r2SCAN gives a (011̄2)-oriented surface of CaO₂Sc (R3̄m) a vacuum work function of 3.45 eV. r2SCAN predicts that a (010)-oriented surface of CoLaSi₂ (Cmcm) has a vacuum work function of 4.13 eV. r2SCAN predicts that a (001)-oriented surface of AsMn₂Pd₄ (P4̄m2) has a vacuum work function of 5.04 eV. r2SCAN gives a (101)-oriented surface of AsMgNi (Pnma) (non-spin-polarized) a vacuum work function of 3.69 eV. r2SCAN predicts that a (0001)-oriented surface of D019 Co₃Ti has a vacuum work function of 4.96 eV. PBEsol gives a (112)-oriented surface of FeMn (Pnma) (non-spin-polarized) a vacuum work function of 5.07 eV. r2SCAN gives a (101)-oriented surface of Ge₂W (I4/mmm) a vacuum work function of 4.93 eV. r2SCAN gives a (001)-oriented surface of MnNNb (P4/nmm) a vacuum work function of 3.48 eV. r2SCAN+rVV10 gives a (0001)-oriented surface of As₂CdPb₂ (R3̄m) a vacuum work function of 3.86 eV. r2SCAN+rVV10 predicts that a (001)-oriented surface of Fe₈NbZr₃ (P4̄m2) has a vacuum work function of 3.74 eV. r2SCAN gives the (01-12) surface of NbCr2C2 (P-3m1) a vacuum work function of 4.11 eV. r2SCAN gives the (211) surface of Pd13S2 (P-1) a vacuum work function of 5.16 eV.